First-principles data

Task: estimate the r2SCAN+rVV10 result for C₁₆H₁₀HgN₄S₄ (C2, #5).
Answer: energy above the convex hull 232 meV per atom, cohesion energy 5.05 eV per atom, ρ_calc 2.30 g/cm3 and heat of formation with spin-orbit effects included 0.062 eV per atom